Rb2Zn3Sn2S8 (Cccm); HSE06; calculated direct gap Eg^dir: 2.95 eV; calculated Eg (with SOC): 2.95 eV
VOsIrZn (F-43m); r2SCAN; crystallographic density Dx: 15.35 g cm⁻³; signed distance to the hull of all other phases (positive above): 16 meV/atom; energy of cohesion: 5.69 eV/atom; D(EF): 0.16 per eV per atom
Ba4ThHf3O12 (P4/mnc), (001) facet; r2SCAN; E_surf: 1.03 J/m2
TiNb3S6 (Pmma); r²SCAN+rVV10; G: 70 GPa; modulus of elasticity in tension: 171 GPa
Ra4RuO6 (I4/mmm); r2SCAN; cell volume per atom: 18.9 A^3/atom
2H-CuScO2; a calculation of effective masses (r²SCAN on HSE06's structure, without spin-orbit coupling); direction-averaged hole mass: 3.28 mₑ; smallest principal effective mass of holes: 2.43 mₑ; hole effective mass in the heaviest direction: 11.18 mₑ; m*_DOS,h: 19.74 mₑ; energy separation between the highest and second-highest valence bands at the VBM k-point: 0.00 eV; minimum VB1–VB2 splitting over states near the VBM: 0.00 eV
CuSc3O6 (R3); harmonic phonons (r²SCAN, with PBEsol+U's Born charges); lowest Γ-point optical phonon frequency (r2SCAN, negative if imaginary): 205 1/cm; r2SCAN maximum zone-center phonon frequency without the nonanalytic correction: 636 1/cm; softest cell-doubling zone-boundary phonon in r2SCAN (imaginary frequencies given as negative): 126 1/cm; r2SCAN most negative phonon frequency (0 if no imaginary modes): 0 1/cm; r²SCAN maximum phonon frequency ω_max: 664 1/cm; average phonon frequency (r2SCAN): 360 1/cm
Bi2CdZnO4BrCl (Pm); r²SCAN+rVV10; G: 21 GPa; modulus of elasticity in tension: 55 GPa
SrHf7N8 (Fm-3m); r2SCAN; heat of formation: -1.74 eV/atom
antiperovskite Ba3SnO, (210) facet; r²SCAN+rVV10; E_surf: 0.78 J/m2
CaRh2ZnP (P4/nmm), (100) facet; r2SCAN; E_surf: 1.26 J/m2
Th16Au17In15 (I-43m); r2SCAN; crystallographic density Dx: 11.17 g cm⁻³; signed distance to the hull of all other phases (positive above): 18 meV/atom; energy of cohesion: 4.66 eV/atom; D(EF): 0.42 per eV per atom